Relaxed structures from a DFT study of Mn on Al's site at the Al core of the perfect 60° dislocation in AlAs (F-43m)

They can include metastable forms and reference structures, such as a clean host or a free molecule. Learned potentials proposed many of the starting structures, and made any amorphous part.

The defect in the dipole's cell (Al287As288Mn, charge +2, net moment 4 μB), relaxed in r2SCAN:
576
Lattice="18.933 -19.7561 -0.9002 22.6942 19.7561 0.4501 0 0 16.0645" pbc="T T T"
As 23.017 -3.702 -0.029
Al 18.333 -2.861 -0.032
Al 25.324 -2.872 -0.03
As 20.884 -6.975 0.144
Al 23.192 -6.165 0.113
As 16.088 -3.729 0.07
As 30.222 -3.584 0.094
As 20.656 -16.869 0.222
Al 23.036 -16.038 0.21
As 23.199 -13.573 0.233
Al 25.559 -12.787 0.239
As 25.604 -10.301 0.211
Al 27.943 -9.482 0.242
Al 20.953 -9.435 0.213
As 27.925 -6.976 0.166
Al 16.268 -6.173 0.22
Al 30.253 -6.104 0.215
Al 16.233 -15.944 0.281
As 16.325 -13.515 0.338
Al 18.63 -12.702 0.27
As 18.647 -10.252 0.268
Al 14.075 -9.472 0.394
As 14.01 -7.047 0.392
Al 11.615 -3.009 0.42
Al 32.634 -2.896 0.432
As 11.116 -0.629 0.355
As 11.785 -10.28 0.524
Al 9.451 -6.372 0.634
As 40.39 -0.419 0.64
As 7.137 -7.069 0.742
Al 36.279 0.714 0.66
As 9.44 -3.986 0.762
Al 30.553 0.662 0.828
As 36.597 3.076 0.834
Al 5.15 -2.847 0.895
As 32.762 -0.468 0.869
Al 34.5 7.069 0.923
Al 32.275 3.931 0.984
As 32.199 6.331 1.024
As 5.744 -0.435 1.092
Al 8.193 0.342 1.085
Al 1.176 0.46 1.065
As 8.857 2.755 1.137
As 30.05 3.031 1.096
Al 29.85 10.272 1.122
As 11.334 6.005 1.232
Al 27.608 7.058 1.193
As 13.671 9.443 1.234
As 27.553 9.485 1.213
Al 11.36 3.464 1.253
Al 25.507 3.729 1.337
As 25.351 6.176 1.292
Al 13.668 6.926 1.293
As 20.682 9.452 1.329
Al 16.014 10.273 1.306
Al 22.991 10.288 1.302
As 23.039 12.75 1.337
As 16.068 12.767 1.312
Al 25.346 13.604 1.295
As 16.26 2.849 1.423
As 23.257 2.86 1.446
Al 18.575 3.691 1.447
As 18.42 6.156 1.362
Al 20.731 6.987 1.352
Al 18.425 13.571 1.359
As 18.608 16.053 1.432
As 25.521 16.06 1.381
Al 20.992 16.889 1.432
As 14.408 -0.514 1.557
As 28.476 -0.373 1.611
Al 16.664 0.4 1.628
As 21.388 -0.428 1.7
Al 23.661 0.422 1.68
As 19.522 -3.697 1.997
As 26.603 -3.665 2.022
Al 21.804 -2.867 1.953
Al 28.939 -2.801 2.047
As 24.395 -6.978 2.137
Al 19.713 -6.151 2.146
Al 14.917 -2.905 2.062
Al 19.57 -16.012 2.242
Al 22.062 -12.732 2.244
As 22.108 -10.265 2.224
Al 24.436 -9.457 2.211
As 17.429 -6.984 2.229
Al 26.72 -6.149 2.157
As 17.222 -16.857 2.292
As 19.732 -13.556 2.275
As 29.117 -10.341 2.269
Al 17.508 -9.43 2.285
As 31.46 -6.92 2.26
Al 15.23 -12.692 2.373
As 15.223 -10.265 2.389
Al 12.859 -6.272 2.417
Al 33.831 -6.142 2.409
As 12.74 -3.854 2.399
As 33.929 -3.641 2.441
As 12.934 -13.456 2.471
Al 36.346 -2.879 2.51
Al 10.629 -9.531 2.556
As 10.596 -7.128 2.615
As 36.792 -0.396 2.724
Al 39.345 0.498 2.652
Mn 34.026 0.674 2.655
Al 6.044 -6.225 2.77
Al 8.43 -3.108 2.807
As 6.119 -3.788 2.88
Al 35.513 3.898 2.896
As 33.291 3.027 2.958
As 9.015 -0.735 3.135
As 2.256 -0.409 3.057
Al 4.641 0.448 3.073
As 5.235 2.87 3.116
Al 7.67 3.631 3.134
Al 28.858 3.8 3.129
Al 31.05 7.083 3.054
As 31.003 9.494 3.107
As 7.784 6.117 3.155
As 28.78 6.232 3.158
Al 10.159 6.894 3.219
Al 12.503 10.31 3.225
Al 26.415 10.309 3.228
As 12.666 2.74 3.302
As 26.657 2.888 3.346
As 14.891 6.13 3.322
Al 24.19 7.002 3.303
As 17.192 9.449 3.319
As 24.13 9.455 3.299
Al 19.521 10.274 3.336
As 26.434 12.749 3.287
Al 15.005 3.648 3.395
Al 22.074 3.706 3.437
As 21.903 6.162 3.361
Al 17.223 6.97 3.358
As 19.578 12.747 3.358
Al 21.91 13.58 3.351
As 22.102 16.045 3.421
Al 24.443 16.912 3.397
Al 13.157 0.297 3.485
As 19.789 2.866 3.472
Al 27.197 0.496 3.591
As 17.897 -0.43 3.672
As 24.934 -0.422 3.691
Al 20.173 0.42 3.667
As 23.028 -3.695 3.989
Al 18.338 -2.861 3.984
Al 25.336 -2.864 3.988
Al 23.195 -6.161 4.131
As 16.091 -3.728 4.089
As 30.333 -3.456 4.133
As 20.665 -16.869 4.239
Al 23.039 -16.031 4.226
As 25.618 -10.282 4.228
Al 20.948 -9.441 4.232
As 20.886 -6.979 4.161
As 27.963 -6.934 4.185
Al 16.271 -6.174 4.239
Al 30.297 -6.015 4.24
Al 16.151 -16.016 4.325
As 23.206 -13.564 4.251
Al 25.564 -12.772 4.256
Al 18.61 -12.727 4.294
As 18.642 -10.271 4.287
Al 27.959 -9.453 4.258
As 16.304 -13.569 4.367
Al 14.077 -9.482 4.413
As 14.017 -7.059 4.404
Al 11.624 -3.063 4.432
As 11.138 -0.679 4.381
As 11.783 -10.28 4.549
Al 32.838 -2.741 4.475
Al 9.45 -6.389 4.65
As 40.414 -0.425 4.625
As 7.132 -7.072 4.755
As 9.436 -4.001 4.776
As 33.389 -0.31 4.805
As 36.534 2.897 4.848
Al 5.13 -2.854 4.902
Al 35.847 0.505 4.865
Al 34.494 7.071 4.949
Al 32.247 3.909 4.992
As 32.196 6.317 5.036
As 5.683 -0.428 5.096
Al 8.093 0.369 5.072
Al 1.183 0.461 5.065
As 29.989 3.087 5.137
Al 29.846 10.27 5.131
As 8.841 2.758 5.152
As 11.331 6.01 5.249
Al 27.605 7.057 5.168
As 27.548 9.483 5.211
Al 11.351 3.473 5.266
As 25.348 6.174 5.3
Al 13.669 6.93 5.309
As 13.672 9.446 5.252
As 20.681 9.455 5.343
Al 16.017 10.276 5.318
Al 22.99 10.289 5.314
As 16.071 12.769 5.318
Al 25.34 13.602 5.308
As 16.265 2.852 5.439
Al 25.493 3.726 5.356
As 18.422 6.159 5.376
Al 20.733 6.989 5.366
As 23.033 12.752 5.351
Al 18.425 13.584 5.36
As 18.598 16.068 5.409
As 25.504 16.06 5.393
Al 20.989 16.889 5.429
As 23.245 2.857 5.452
Al 18.581 3.695 5.459
As 14.43 -0.505 5.578
Al 16.689 0.406 5.64
As 21.394 -0.43 5.699
As 28.319 -0.379 5.691
Al 23.671 0.42 5.655
As 19.522 -3.702 6.013
As 26.621 -3.66 6.037
Al 21.804 -2.87 5.966
Al 14.929 -2.903 6.084
Al 28.963 -2.781 6.076
Al 30.267 0.92 6.149
As 22.11 -10.266 6.241
Al 24.439 -9.453 6.227
As 17.426 -6.996 6.245
As 24.401 -6.975 6.153
Al 19.71 -6.158 6.162
Al 26.727 -6.141 6.171
As 17.234 -16.889 6.304
Al 19.564 -16.021 6.258
As 19.735 -13.563 6.293
Al 22.062 -12.733 6.261
As 29.122 -10.329 6.285
Al 17.499 -9.445 6.3
As 31.474 -6.903 6.276
Al 15.203 -12.719 6.388
As 15.212 -10.285 6.41
Al 12.871 -6.303 6.431
Al 33.85 -6.147 6.427
As 12.763 -3.887 6.405
As 34.007 -3.663 6.467
Al 10.628 -9.528 6.575
As 10.599 -7.128 6.634
Al 36.43 -2.874 6.55
As 37.037 -0.454 6.713
Al 39.396 0.446 6.666
Al 6.033 -6.238 6.784
Al 8.395 -3.142 6.807
As 6.087 -3.799 6.89
Al 32.673 0.716 6.929
Al 35.542 3.818 6.88
As 35.603 6.239 6.935
As 33.259 3.074 7.005
As 8.859 -0.731 7.115
As 2.244 -0.405 7.078
Al 4.628 0.457 7.103
As 5.234 2.876 7.134
Al 28.798 3.933 7.113
Al 31.043 7.1 7.055
As 31.001 9.508 7.12
Al 7.666 3.64 7.153
As 7.785 6.126 7.172
As 28.745 6.333 7.181
Al 10.158 6.904 7.236
Al 12.507 10.323 7.24
Al 26.414 10.298 7.238
As 12.668 2.785 7.327
As 14.896 6.141 7.338
Al 24.191 7.003 7.315
As 17.194 9.455 7.334
As 24.127 9.455 7.313
Al 19.522 10.284 7.35
As 26.425 12.74 7.299
As 26.64 2.898 7.366
Al 15.024 3.665 7.415
As 21.905 6.161 7.375
Al 17.231 6.977 7.374
As 19.573 12.759 7.369
Al 21.907 13.587 7.367
As 22.091 16.054 7.434
Al 24.436 16.916 7.415
Al 13.228 0.384 7.498
As 19.788 2.865 7.487
Al 22.072 3.704 7.451
Al 27.049 0.472 7.634
As 17.905 -0.431 7.686
As 24.824 -0.439 7.72
Al 20.181 0.42 7.674
As 11.136 -0.805 7.914
As 23.022 -3.706 8.003
Al 18.341 -2.863 7.999
Al 25.329 -2.87 7.996
Al 23.192 -6.169 8.145
As 16.096 -3.734 8.104
Al 23.038 -16.032 8.249
As 25.62 -10.279 8.244
Al 20.945 -9.447 8.247
As 20.883 -6.985 8.177
As 27.969 -6.927 8.2
As 30.357 -3.441 8.154
As 20.666 -16.871 8.257
Al 16.156 -16.035 8.326
As 23.207 -13.565 8.269
Al 25.565 -12.77 8.276
Al 18.604 -12.734 8.307
As 18.638 -10.278 8.302
Al 27.962 -9.447 8.276
Al 16.27 -6.181 8.253
Al 30.306 -6.01 8.256
As 16.301 -13.583 8.376
Al 14.075 -9.48 8.432
As 14.014 -7.055 8.435
Al 11.597 -3.152 8.427
Al 32.888 -2.788 8.478
As 11.785 -10.284 8.562
Al 9.44 -6.399 8.663
As 40.442 -0.429 8.674
Al 35.997 0.441 8.728
As 7.124 -7.077 8.772
As 9.396 -4.012 8.785
As 33.657 -0.417 8.801
As 36.551 2.86 8.849
Al 5.134 -2.852 8.927
Al 32.192 3.974 9.015
Al 34.494 7.064 8.956
As 5.698 -0.425 9.113
Al 8.109 0.387 9.133
Al 1.192 0.455 9.107
As 29.921 3.172 9.109
As 32.179 6.367 9.058
As 8.85 2.772 9.164
Al 27.588 7.082 9.213
As 27.539 9.501 9.241
Al 29.842 10.266 9.151
Al 11.364 3.495 9.31
As 11.332 6.024 9.267
As 25.339 6.182 9.324
Al 13.673 6.935 9.328
As 13.675 9.451 9.266
Al 16.021 10.275 9.338
Al 22.991 10.291 9.331
As 16.077 12.764 9.343
Al 25.34 13.602 9.325
Al 25.481 3.737 9.371
As 18.425 6.16 9.393
Al 20.736 6.991 9.382
As 20.682 9.459 9.358
As 23.031 12.755 9.367
Al 18.433 13.573 9.391
As 25.504 16.063 9.411
As 16.27 2.853 9.457
As 23.236 2.861 9.475
Al 18.586 3.694 9.478
As 18.623 16.044 9.46
Al 21.002 16.89 9.463
As 14.41 -0.505 9.572
Al 16.677 0.404 9.647
As 21.363 -0.436 9.725
As 28.269 -0.381 9.679
Al 23.626 0.422 9.694
Al 30.285 0.891 9.763
As 19.517 -3.707 10.029
As 26.611 -3.663 10.048
Al 21.797 -2.874 9.979
Al 14.915 -2.908 10.081
Al 28.948 -2.776 10.074
Al 24.437 -9.457 10.243
As 24.398 -6.979 10.168
Al 19.706 -6.162 10.177
Al 26.723 -6.145 10.184
As 17.231 -16.896 10.318
Al 19.562 -16.024 10.273
As 19.731 -13.566 10.307
Al 22.059 -12.736 10.277
As 22.108 -10.269 10.257
As 29.122 -10.33 10.301
Al 17.495 -9.45 10.314
As 17.423 -7.001 10.261
As 31.474 -6.908 10.292
Al 15.199 -12.727 10.392
As 15.21 -10.292 10.424
Al 33.85 -6.154 10.45
As 12.733 -3.837 10.444
Al 12.858 -6.264 10.454
As 34.003 -3.669 10.51
Al 10.628 -9.523 10.587
As 10.596 -7.119 10.649
Al 36.43 -2.869 10.577
As 36.993 -0.439 10.747
Al 39.376 0.439 10.698
Al 32.606 0.697 10.731
Al 6.041 -6.223 10.804
Al 8.425 -3.104 10.837
As 6.114 -3.783 10.909
Al 35.525 3.802 10.853
As 35.599 6.224 10.938
As 33.243 3.047 10.974
As 9.032 -0.733 11.082
As 2.271 -0.41 11.105
Al 4.656 0.446 11.138
Al 28.781 3.912 11.147
Al 31.039 7.106 11.091
As 31 9.513 11.145
As 5.242 2.871 11.151
Al 7.673 3.636 11.178
As 7.788 6.123 11.189
As 28.747 6.319 11.209
As 12.678 2.748 11.333
Al 10.16 6.905 11.259
Al 24.19 7.006 11.342
As 24.128 9.46 11.334
Al 12.508 10.318 11.256
Al 26.413 10.313 11.268
As 26.431 12.753 11.321
As 26.622 2.902 11.39
Al 15.013 3.654 11.429
As 14.898 6.134 11.353
As 21.904 6.165 11.396
Al 17.23 6.973 11.392
As 17.196 9.451 11.354
Al 19.524 10.278 11.372
As 19.578 12.751 11.399
Al 21.91 13.583 11.39
Al 24.443 16.914 11.441
Al 13.163 0.296 11.503
As 19.79 2.867 11.51
Al 22.075 3.707 11.479
As 22.098 16.048 11.466
Al 27.049 0.487 11.639
As 17.886 -0.43 11.704
As 24.825 -0.437 11.736
Al 20.163 0.419 11.699
As 23.012 -3.707 12.017
Al 18.329 -2.863 12.012
Al 25.315 -2.871 12.006
As 16.082 -3.729 12.113
As 20.878 -6.986 12.192
As 27.957 -6.94 12.214
Al 23.186 -6.171 12.159
As 30.318 -3.469 12.159
As 20.671 -16.871 12.27
Al 16.154 -16.028 12.327
Al 23.044 -16.036 12.264
As 23.207 -13.569 12.283
Al 25.566 -12.777 12.292
Al 18.602 -12.733 12.319
As 18.635 -10.277 12.317
As 25.617 -10.287 12.26
Al 27.958 -9.458 12.293
Al 20.942 -9.448 12.262
Al 16.265 -6.175 12.266
Al 30.291 -6.033 12.269
As 16.296 -13.579 12.388
Al 14.071 -9.472 12.44
As 14.007 -7.045 12.445
As 11.129 -0.62 12.374
Al 11.61 -3.006 12.472
Al 32.817 -2.811 12.495
As 11.783 -10.284 12.573
Al 9.45 -6.368 12.681
As 40.448 -0.433 12.691
Al 35.872 0.49 12.71
As 7.134 -7.061 12.79
As 9.436 -3.981 12.806
As 33.429 -0.375 12.757
As 36.535 2.874 12.843
Al 5.147 -2.847 12.945
Al 32.235 3.931 13.015
Al 34.494 7.065 12.958
As 5.748 -0.435 13.132
Al 8.202 0.339 13.1
Al 1.204 0.455 13.124
As 29.963 3.148 13.12
As 32.191 6.332 13.075
As 8.861 2.754 13.178
Al 27.595 7.076 13.239
Al 29.846 10.281 13.172
Al 11.364 3.47 13.307
As 11.336 6.009 13.279
As 25.345 6.179 13.347
Al 13.671 6.926 13.341
As 13.676 9.441 13.279
As 27.547 9.499 13.262
Al 25.344 13.605 13.348
Al 25.5 3.732 13.417
As 18.424 6.159 13.412
Al 20.734 6.989 13.403
As 20.683 9.455 13.379
Al 16.019 10.271 13.357
Al 22.992 10.291 13.352
As 16.074 12.762 13.366
As 23.036 12.754 13.388
Al 18.429 13.575 13.414
As 25.517 16.062 13.432
As 16.266 2.853 13.473
As 23.25 2.863 13.502
Al 18.58 3.694 13.497
As 18.607 16.053 13.496
Al 20.996 16.886 13.488
As 14.422 -0.509 13.597
As 21.37 -0.431 13.746
As 28.247 -0.414 13.677
Al 16.674 0.405 13.676
Al 23.639 0.424 13.717
As 19.514 -3.702 14.043
Al 21.796 -2.871 13.997
Al 30.144 0.959 14.027
As 26.582 -3.679 14.058
Al 14.915 -2.904 14.107
Al 28.914 -2.823 14.083
As 24.387 -6.986 14.182
Al 19.705 -6.157 14.192
Al 26.711 -6.161 14.197
As 17.228 -16.881 14.325
Al 19.567 -16.019 14.28
As 19.732 -13.561 14.319
Al 22.061 -12.736 14.289
As 22.105 -10.27 14.271
As 29.118 -10.344 14.316
Al 24.433 -9.463 14.257
Al 17.496 -9.441 14.328
As 17.421 -6.993 14.274
As 31.465 -6.93 14.302
Al 15.2 -12.713 14.402
As 15.208 -10.28 14.434
Al 12.858 -6.255 14.469
Al 33.834 -6.15 14.464
As 12.734 -3.836 14.456
As 33.946 -3.652 14.536
Al 10.632 -9.519 14.602
Al 36.383 -2.883 14.61
As 10.598 -7.116 14.663
As 36.921 -0.422 14.71
Al 39.365 0.456 14.687
Al 6.044 -6.222 14.823
Al 32.643 0.685 14.824
Al 35.548 3.826 14.85
As 6.121 -3.786 14.928
Al 8.431 -3.101 14.856
As 33.276 3.02 15.006
As 35.595 6.243 14.951
As 9.016 -0.729 15.143
As 2.273 -0.408 15.126
Al 4.675 0.437 15.143
Al 31.053 7.102 15.104
As 5.241 2.865 15.168
Al 7.676 3.619 15.186
Al 28.865 3.899 15.209
As 7.787 6.109 15.203
As 28.765 6.306 15.228
As 31.006 9.51 15.157
As 12.671 2.739 15.345
Al 10.16 6.891 15.269
Al 12.505 10.302 15.267
Al 26.418 10.305 15.288
As 26.437 12.746 15.339
As 26.687 2.884 15.413
Al 15.004 3.648 15.443
As 14.893 6.13 15.37
As 21.905 6.162 15.414
Al 17.224 6.97 15.408
Al 24.191 7.006 15.359
As 17.193 9.449 15.371
As 24.131 9.458 15.351
Al 19.522 10.276 15.388
As 19.579 12.749 15.414
Al 21.911 13.583 15.408
Al 13.136 0.283 15.509
As 19.788 2.866 15.526
Al 22.073 3.704 15.496
As 22.104 16.048 15.483
Al 24.449 16.916 15.455
As 17.894 -0.429 15.728
Al 20.171 0.421 15.723
Al 27.085 0.446 15.696
As 24.844 -0.438 15.764
